DFT results

formula & symmetry & method & unit cell dimension a [Å] & unit-cell edge length c [Å] & experiment \\
\hline
ZnBr₂ & I4₁/acd, #142 & vdW-DF3-opt2 & 11.173 & 21.937 & a = 11.434, c = 21.8 Å \\